DFT results

Compound	Symmetry	Functional	Remark	Enthalpy of formation [eV per atom]
Pd7GaAs2	I4/mmm	MACE-MPA-0 (machine-learned potential)	-	-0.43
FeIrCo4	Pmmm	OFR2	not the ground state; doubtful: it includes the strain energy of another functional's geometry	0.06
Pt4Ag	C2/m, #12	r²SCAN+rVV10	doubtful: it includes the strain energy of another functional's geometry	0.01
SbNbO4	C2/c, #15	GGA-PBEsol	-	-2.17
HfTaNiSi2	C2/m, #12	GGA-PBEsol	-	-0.82
Ca2TiSiSe2O12	C2, #5	r²SCAN	-	-2.19
MgCo4Sn6	I-42m, #121	N12	doubtful: it includes the strain energy of another functional's geometry	-0.32
KTlSe2	I4/mcm, #140	HSE	-	-0.74
ordered Al0.75Ga0.25P0.5Sb0.5	Pm, #6	PET-OMAD-S (machine-learned potential)	-	-0.25
HfZrTiNi4P4	Pm, #6	HSE	doubtful: it includes the strain energy of another functional's geometry	-1.08
Mg2AgAuO4	Cmmm, #65	WC	doubtful: it includes the strain energy of another functional's geometry	-1.37
TiZr2TaSe8	C2/m, #12	r²SCAN+D3(BJ)	-	-1.32
TiHf2PtSe8	P2/m, #10	rev-vdW-DF2	-	-1.00
Ti4NiZn	P4/mmm, #123	SevenNet-0 (machine-learned potential)	doubtful: it relaxed to a cell whose proportions differ from the given one's by over 8%	-0.27
Sn4PSe3	I4/mmm, #139	r²SCAN	-	-0.27
Ru2Pt2CuAgAl12	I4mm, #107	MACE-MPA-0 (machine-learned potential)	-	-0.37
WMoIrAg	Pmma, #51	r²SCAN+SOC	doubtful: it includes the strain energy of another functional's geometry	0.18
In3Ga3N3PAs2	P1	MS-B86bl	doubtful: it includes the strain energy of another functional's geometry	0.15
ScZr5N6	C2/m, #12	r²SCAN	-	-2.01
Zr8Cu	I4/mmm, #139	DFT-LDA	doubtful: it includes the strain energy of another functional's geometry	0.06
Cr8Rh	I4/mmm, #139	HSE	doubtful: it includes the strain energy of another functional's geometry	0.98
Ag2CdSnTe2SSe	P1	r²SCAN	-	-0.34
LaPdCuGa	R3m, #160	PET-OMat-S (machine-learned potential)	-	-0.58
Y3PSbAs	C2/m, #12	BEEF-vdW	doubtful: it includes the strain energy of another functional's geometry	-1.40